We ran HSE06 on orthorhombic Sr2UO4 (strontium uranium oxide) (space group Pbam) and found that its theoretical E_gap is 2.19 eV. We ran r2SCAN+rVV10 on LiSnN (space group C2/m) and found that its theoretical E_gap is 0.00 eV. We ran HSE06 on rhombohedral Ba3LaInO6 (barium lanthanum indium oxide) (space group R-3c) and found that its theoretical E_gap is 4.56 eV. When monoclinic CaTe3O8 (space group C2/c) is calculated with HSE06, the theoretical E_gap is 3.70 eV. When cubic K2NaIrH6 (potassium sodium iridium hydride) (space group Fm-3m) is calculated with HSE06, the theoretical E_gap is 3.89 eV. When triclinic intermetallic Nb2V5W4 (space group P-1) is calculated with r2SCAN, the theoretical E_gap is 0.00 eV. When tetragonal intermetallic RuPd2In3 (space group P4/mmm) is calculated with r2SCAN, the theoretical E_gap is 0.00 eV. When monoclinic AgGeF5 (space group C2/c) is calculated with HSE06, the theoretical E_gap is 4.37 eV. When monoclinic C9H17NO4 (space group P2_1) is calculated with r2SCAN+rVV10, the theoretical E_gap is 5.60 eV. We ran r2SCAN on tetragonal ordered SrRh2Sn1.5Ge0.5 (space group P-4m2) and found that its theoretical E_gap is 0.00 eV. When trigonal Cm2PoS2 (space group P-3m1) is calculated with r2SCAN+rVV10, the theoretical E_gap is 1.83 eV. When orthorhombic BaUS3 (barium uranium sulfide) (space group Imma) is calculated with HSE06, the theoretical E_gap is 2.08 eV. We ran r2SCAN on MnCoNiSi (space group F-43m) and found that its theoretical E_gap is 0.00 eV. We ran HSE06 on monoclinic Li2TiS3 (lithium titanium sulfide) (space group C2/m) and found that its theoretical E_gap is 1.63 eV. We ran r2SCAN+U on tetragonal Nd4Ni3O8 (neodymium nickel oxide) (space group I4/mmm) (remark: 4f levels left out) and found that its theoretical E_gap is 1.00 eV. We ran HSE06 on monoclinic AlAsS3 (space group C2/m) and found that its theoretical E_gap is 2.00 eV. When hexagonal intermetallic Sr3AuSn3Bi2 (space group P-62m) is calculated with r2SCAN+rVV10, the theoretical E_gap is 0.00 eV. When triclinic Eu2SiO7C (space group P-1) is calculated with HSE06, the theoretical E_gap is 2.90 eV. When rhombohedral Tl2BaMo2O8 (thallium barium molybdenum oxide) (space group R-3m) is calculated with GW (G0W0@r2SCAN), the theoretical E_gap is 5.82 eV. When triclinic NaRu2P4O14 (space group P-1) is calculated with HSE06, the theoretical E_gap is 0.00 eV. When orthorhombic Sr2Al2O5 (strontium aluminum oxide) (space group Ima2) is calculated with GW (G0W0@r2SCAN), the theoretical E_gap is 5.55 eV. We ran r2SCAN on hexagonal DyMn6Ge6 (dysprosium manganese germanide) (space group P6/mmm) (remark: 4f levels left out) and found that its theoretical E_gap is 0.00 eV. When C6H4Cl2O2 (space group P21/c) is calculated with HSE06, the theoretical E_gap is 4.79 eV. When RaMnO2 (space group P3121) is calculated with r2SCAN+U, the theoretical E_gap is 1.60 eV. We ran HSE06 on trigonal PdYTeO6 (space group P-31c) and found that its theoretical E_gap is 2.15 eV. When trigonal RbGaThBr6 (rubidium gallium thorium bromide) (space group P-31c) is calculated with HSE06, the theoretical E_gap is 4.49 eV. We ran HSE06 on rhombohedral AcBiCd2O6 (actinium bismuth cadmium oxide) (space group R3) and found that its theoretical E_gap is 2.17 eV. We ran HSE06 on Ba3As2S8 (space group R-3m) and found that its theoretical E_gap is 1.91 eV. We ran r2SCAN+rVV10 on monoclinic Cs4Hf3Se14 (cesium hafnium selenide) (space group C2/c) and found that its theoretical E_gap is 1.89 eV. When rhombohedral MoO2 (molybdenum oxide) (space group R3m) is calculated with HSE06, the theoretical E_gap is 1.10 eV. When rhombohedral Tl8NpS6 (thallium neptunium sulfide) (space group R-3) is calculated with r2SCAN+rVV10, the theoretical E_gap is 1.27 eV. When monoclinic Tl3Sc2US6 (thallium scandium uranium sulfide) (space group C2/m) is calculated with r2SCAN, the theoretical E_gap is 0.42 eV.